Crystal; Symmetry; Case; Theory; Remark; Result
monoclinic Sn2MnSe3S3; Cm, monoclinic; -; PBEsol+DMFT; -; calculated Eg 0.54 eV
AlBiTe; Pnma; -; GW (G0W0 from HSE06); -; "strong-absorption onset (α = 10 μm⁻¹) 2.340 eV; optical reflectivity at a wavelength of 589 nm 35.88 %; RI at 589 nm 3.982; extinction coefficient κ (λ = 589 nm) 0.138; RI at 193 nm 1.239; extinction coefficient κ (λ = 193 nm) 2.288"
Cu3Au-type Ni3In; -; +3.6% [110]/[001] shear strain; hybrid DFT (HSE06); -; "density of states within about 0.2 eV of the Fermi energy 0.318 states/eV per atom; DOS spin polarization near EF -4.90 %; max. atomic spin moment ms 0.578 μ_B; energy difference ΔE with respect to the unstrained lattice 5.355 meV atom⁻¹; shear stress σs 3.578 GPa"
TiTaW4; F-43m; -; DFT-PBEsol; -; volume per atom 16.9 Å^3/atom
Ti3SiC4; P-6m2; -; mBEEF; doubtful: it includes the strain energy of another functional's geometry; E_f 0.20 eV atom⁻¹
monoclinic FePd2Ni; P2/m, monoclinic; at p = 8 GPa; r2SCAN+SOC; -; "density of states within about 0.2 eV of the Fermi energy 0.727 states/eV per atom; max. atomic spin moment ms 3.243 μ_B; maximum absolute local orbital moment 0.050 μ_B"
monoclinic PS3F; Pc, monoclinic; -; SOGGA11; doubtful: it includes the strain energy of another functional's geometry; E_f -0.54 eV atom⁻¹
monoclinic SrNiP6; C2/m, monoclinic; lattice fixed to that of SrPdP6; SOGGA; -; calculated Eg 0.00 eV
UZr2O6; C2/m; -; hybrid DFT (HSE06); -; magnetic moment 0.22 Bohr magnetons per atom
trigonal NaLiSc2S4; P3m1, trigonal; biaxially strained by -1.5% in the (0001) plane; hybrid DFT (HSE06); -; calculated Eg 2.41 eV
rhombohedral ordered Sn0.6Si0.4; R-3m, rhombohedral; biaxially strained by +1% in the (0001) plane; SCAN; -; density of states within about 0.2 eV of the Fermi energy 0.033 states/eV per atom
orthorhombic Hg2Pb3S3Se2; Imm2, orthorhombic; -; DFT-PBEsol; -; "density 8.639 g/cc; average distance from each atom to its closest neighbor 2.828 angstrom; lattice parameter a 4.090 angstrom; cell length b 5.913 angstrom; c 20.30 angstrom; average nearest-neighbor distance at the 6-coordinate Hg site 2.862 angstrom"